Calculated properties

| Compound | Space group | System | Theory | Result |
|---|---|---|---|---|
| Ta5Fe | P4/mmm | - | DFT-r2SCAN | stiffness matrix element C13 159.8 GPa; stiffness matrix element C33 277.3 GPa; stiffness matrix element C44 73.65 GPa; largest local magnetic moment (spin contribution) 1.718 Bohr magnetons; Poisson's ratio (Voigt–Reuss–Hill average) 0.349; longitudinal acoustic velocity (polycrystalline average) 4.303 km/s |
| MgSrBa$_2$S$_4$ | P2/m | - | DFT (LDA) | direction-averaged hole mass m$_h$ (harmonic mean) 0.461 m_e |
| In$_6$AuAgTi$_8$ | I4/mmm | - | MACE-MPA-0 (machine-learned potential) | V/N 18.6 Å^3/atom |
| Ni$_2$PtGe$_4$ | R$\bar{3}$m | - | DFT-r2SCAN | lattice parameter a 3.817 angstrom; unit-cell edge length c 25.40 angstrom; ρ 9.372 g/cm3; mean nearest-neighbour (NN) spacing 2.444 angstrom; shortest Pt–neighbor distance in the first coordination shell 2.568 angstrom; longest Pt–neighbour distance in the first coordination sphere 2.588 angstrom |
| Al$_3$Ga$_5$P$_8$ | Amm2 | -3% [001] uniaxial strain, lateral dimensions fixed | DFT-PBEsol | ΔE vs. the undeformed cell 7.919 meV/atom; uniaxial tensile stress (negative in compression) -4.069 GPa |
| AlZnV$_4$C$_2$ | P$\bar{6}$m2 | - | DFT (LDA) | mean density of states in a window of roughly ±0.2 eV centred on E$_F$ 0.590 states/eV per atom |
| Zn$_2$MgBa | R3m | uniaxial [0001] strain of -2% | DFT-PBEsol | mean density of states in a window of roughly ±0.2 eV centred on E$_F$ 0.746 states/eV per atom; ⟨v$_F$⟩ 3.802 10⁵ m/s; uniaxial tensile stress (negative in compression) -0.821 GPa |
| WMo$_3$Mg$_4$N$_8$ | Imm2 | -3% biaxial strain parallel to (001) | MACE-MPA-0 (machine-learned potential) | V/N 9.7 Å^3/atom |
| SnCs$_2$ClBr$_5$ | I4mm | - | LAK | CBM effective mass 0.43 m_e |
| Mg$_6$O$_5$Se | C2/m | - | DFT-PBEsol | formation energy -2.33 eV/atom |
| NiIrHf | Cmcm | - | DFT-r2SCAN | mean density of states in a window of roughly ±0.2 eV centred on E$_F$ 0.670 states/eV per atom; arithmetic mean of the Voigt and Reuss shear moduli 71.00 GPa; VRH Young's modulus 192.0 GPa; Poisson's ratio (Voigt–Reuss–Hill average) 0.352; longitudinal acoustic velocity (polycrystalline average) 4.516 km/s; speed of sound (shear waves, polycrystal) 2.158 km/s |
| Pt$_2$RhRu$_5$ | P3m1 | +2.25% [11$\bar{2}$0] uniaxial strain, lateral dimensions fixed | PET-OMAD-S (machine-learned potential) | ΔE vs. the undeformed cell 10.56 meV/atom; uniaxial tensile stress (negative in compression) 10.42 GPa |
| Sr$_3$Al$_3$Ge$_2$TaO$_{14}$ | P321 | - | r2SCAN-L | calculated band gap 4.43 eV |
| Ti$_2$AgLi$_3$Cs$_4$Te$_8$ | C2 | +1% biaxial strain parallel to (001) | optB88-vdW | calculated minimum direct band gap 1.402 eV |
| BaAgPSe4 | I-4 | - | mBJ | CBM effective mass 3.02 m_e |
| B$_4$P$_3$As | I$\bar{4}$2m | - | GFN1-xTB (tight binding) | incompressibility 159 GPa |